perovskite (CaTiO3)_8 containing 2 Ca-site Nd and 2 Ti-site Al, one SQS, cell shape and volume relaxed to zero stress, space group Pm by r²SCAN+rVV10 (remark: not checked against measurements) → mean bond length of Nd 2.502 Å, shortest bond of Nd 2.352 Å, effective coordination number of Nd 8.5, largest displacement of Nd from its ideal site 0.20 Å, mean bond length of Ca 2.494 Å, shortest bond of Ca 2.330 Å